According to vdW-DF-cx, antimony oxysulfide (space group P4/nmm, no. 129) has a ρ_calc of 5.43 g/cm^3 and an energy relative to the most stable decomposition products of 26 meV atom⁻¹. In experiments on Sb2OS2 (kermesite, P-1), the density is 4.6 g/cm³.

At the r2SCAN+rVV10 level, CuBe2GaSe4 (space group I-4, no. 82) shows a ρ_calc of 5.07 g/cm^3, an energy relative to the most stable decomposition products of 17 meV atom⁻¹ and a cohesive energy (E_coh) of 3.95 eV atom⁻¹.

At the r2SCAN level, ScMg2Zn (space group Pmma, no. 51) shows a ρ_calc of 3.26 g/cm^3, an energy relative to the most stable decomposition products of 54 meV atom⁻¹, a cohesive energy (E_coh) of 2.38 eV atom⁻¹ and a DOS at EF of 0.61 per eV per atom.

At the r2SCAN level, ZrNb2N2 (space group R-3m) shows a ρ_calc of 7.78 g/cm^3, an energy relative to the most stable decomposition products of 109 meV atom⁻¹, a cohesive energy (E_coh) of 6.93 eV atom⁻¹ and a DOS at EF of 0.42 per eV per atom.

According to r2SCAN, LaMg2Bi2 (space group P-3m1, no. 164) has a ρ_calc of 6.50 g/cm^3, an energy relative to the most stable decomposition products of 51 meV atom⁻¹, a cohesive energy (E_coh) of 3.03 eV atom⁻¹ and a DOS at EF of 0.52 per eV per atom.

At the r2SCAN level, Hf4TiN4 (space group I4/m) shows a ρ_calc of 12.13 g/cm^3, an energy relative to the most stable decomposition products of 53 meV atom⁻¹, a cohesive energy (E_coh) of 7.19 eV atom⁻¹ and a DOS at EF of 0.40 per eV per atom.

At the r2SCAN+D4 level, ZrTe3 (space group P21/m) shows a ρ_calc of 6.58 g/cm^3 and a DOS at EF of 0.301 per eV per atom. In experiments on it, the density is 6970 kg/m³.

According to r2SCAN, Y3Ni6Zn5 (space group Immm, no. 71) has a ρ_calc of 7.24 g/cm^3, an energy relative to the most stable decomposition products of 29 meV atom⁻¹, a cohesive energy (E_coh) of 3.79 eV atom⁻¹ and a DOS at EF of 0.62 per eV per atom.

At the r2SCAN level, Sc5WRu6 (space group Cmmm, no. 65) shows a ρ_calc of 8.79 g/cm^3, an energy relative to the most stable decomposition products of -14 meV atom⁻¹, a cohesive energy (E_coh) of 6.05 eV atom⁻¹ and a DOS at EF of 0.42 per eV per atom.

According to r2SCAN, Tb4Zn3Al (space group Pmmm, no. 47) has a ρ_calc of 7.80 g/cm^3, an energy relative to the most stable decomposition products of 7 meV atom⁻¹ and a DOS at EF of 0.86 per eV per atom.

According to r2SCAN, Ca3Ni4Sn4 (space group I-43m, no. 217) has a ρ_calc of 5.99 g/cm^3, an energy relative to the most stable decomposition products of 16 meV atom⁻¹, a cohesive energy (E_coh) of 3.90 eV atom⁻¹ and a DOS at EF of 0.61 per eV per atom.

At the r2SCAN level, Sc3Te2Se2 (space group C2/m, no. 12) shows a ρ_calc of 5.05 g/cm^3, an energy relative to the most stable decomposition products of 44 meV atom⁻¹, a cohesive energy (E_coh) of 4.76 eV atom⁻¹ and a DOS at EF of 0.43 per eV per atom.

At the r2SCAN level, zircon-type thulium vanadate shows a ρ_calc of 6.14 g/cm^3 and an energy relative to the most stable decomposition products of -149 meV atom⁻¹.

According to r2SCAN, K2Mg2Si2O7 (space group P-31m) has a ρ_calc of 3.33 g/cm^3, an energy relative to the most stable decomposition products of 12 meV atom⁻¹ and a cohesive energy (E_coh) of 5.46 eV atom⁻¹.

According to r2SCAN, Ca3YPt4 (space group I4/mmm) has a ρ_calc of 9.83 g/cm^3, an energy relative to the most stable decomposition products of 30 meV atom⁻¹, a cohesive energy (E_coh) of 5.18 eV atom⁻¹ and a DOS at EF of 0.31 per eV per atom.

According to r2SCAN+rVV10, KCu2VSe4 (space group Ama2, no. 40) has a ρ_calc of 4.62 g/cm^3, an energy relative to the most stable decomposition products of -3 meV atom⁻¹ and a cohesive energy (E_coh) of 3.92 eV atom⁻¹.

According to r2SCAN+U, MgNiP2O7 (space group C2, no. 5) has a ρ_calc of 3.66 g/cm^3 and an energy relative to the most stable decomposition products of 7 meV atom⁻¹.

At the r2SCAN level, Ta4Ga2C (space group C2/m, no. 12) shows a ρ_calc of 13.20 g/cm^3, an energy relative to the most stable decomposition products of 126 meV atom⁻¹, a cohesive energy (E_coh) of 6.82 eV atom⁻¹ and a DOS at EF of 0.34 per eV per atom.

According to r2SCAN, Ca2CuSi (space group R3m, no. 160) has a ρ_calc of 2.61 g/cm^3, an energy relative to the most stable decomposition products of 35 meV atom⁻¹, a cohesive energy (E_coh) of 3.57 eV atom⁻¹ and a DOS at EF of 0.73 per eV per atom.

According to r2SCAN, PaVO5 (space group C2/c, no. 15) has a ρ_calc of 5.04 g/cm^3, an energy relative to the most stable decomposition products of -20 meV atom⁻¹ and a cohesive energy (E_coh) of 6.76 eV atom⁻¹.

According to r2SCAN, Fe2MoAl (space group Fm-3m, no. 225) has a ρ_calc of 7.52 g/cm^3, an energy relative to the most stable decomposition products of 99 meV atom⁻¹, a cohesive energy (E_coh) of 4.75 eV atom⁻¹ and a DOS at EF of 0.54 per eV per atom.

At the r2SCAN+rVV10 level, RbNa2HoBr6 (space group C2, no. 5) shows a ρ_calc of 3.57 g/cm^3 and an energy relative to the most stable decomposition products of 22 meV atom⁻¹.

At the r2SCAN+rVV10 level, Bi2In2Se5 (space group P3m1) shows a ρ_calc of 6.56 g/cm^3, an energy relative to the most stable decomposition products of 13 meV atom⁻¹ and a cohesive energy (E_coh) of 3.19 eV atom⁻¹.

At the r2SCAN+U level, Ni5(SO3)4Br2 (space group P-1, no. 2) shows a ρ_calc of 4.06 g/cm^3 and an energy relative to the most stable decomposition products of 94 meV atom⁻¹.

At the r2SCAN level, CsCl-type MnRh shows a ρ_calc of 9.38 g/cm^3, an energy relative to the most stable decomposition products of -91 meV atom⁻¹, a cohesive energy (E_coh) of 4.75 eV atom⁻¹ and a DOS at EF of 0.81 per eV per atom.

At the r2SCAN+rVV10 level, BaAg2GeS4 (space group I-42m) shows a ρ_calc of 4.95 g/cm^3, an energy relative to the most stable decomposition products of -31 meV atom⁻¹ and a cohesive energy (E_coh) of 4.04 eV atom⁻¹. In experiments on BaAg2GeS4 (I-42m), the density is 4.93 g/cm³ (tetragonal, calculated from X-ray cell).

According to PBEsol, Sc5Ru3 (space group P63/mcm, no. 193) has a ρ_calc of 6.00 g/cm^3, an energy relative to the most stable decomposition products of 72 meV atom⁻¹ and a DOS at EF of 0.72 per eV per atom.

According to r2SCAN, BaSn2 (space group P-3m1, no. 164) has a ρ_calc of 5.74 g/cm^3, an energy relative to the most stable decomposition products of -50 meV atom⁻¹ and a DOS at EF of 0.04 per eV per atom.

According to r2SCAN+rVV10, sodium bismuthate (space group Pnma, no. 62) has a ρ_calc of 7.29 g/cm^3, an energy relative to the most stable decomposition products of 21 meV atom⁻¹ and a cohesive energy (E_coh) of 3.75 eV atom⁻¹. In experiments on NaBiO3 (R-3), the density is 6.5 g/cm³ (given as relative density).

According to r2SCAN, Ag2NiO2 (space group C2/m, no. 12) has a ρ_calc of 8.15 g/cm^3, an energy relative to the most stable decomposition products of 8 meV atom⁻¹, a cohesive energy (E_coh) of 3.85 eV atom⁻¹ and a DOS at EF of 0.28 per eV per atom.

According to r2SCAN+rVV10, InSn2S4 (space group Cmmm, no. 65) has a ρ_calc of 4.78 g/cm^3, an energy relative to the most stable decomposition products of 56 meV atom⁻¹, a cohesive energy (E_coh) of 3.66 eV atom⁻¹ and a DOS at EF of 0.25 per eV per atom.

At the r2SCAN level, Ba3NiO4 (space group Pbam) shows a ρ_calc of 6.12 g/cm^3, an energy relative to the most stable decomposition products of 183 meV atom⁻¹ and a cohesive energy (E_coh) of 4.98 eV atom⁻¹.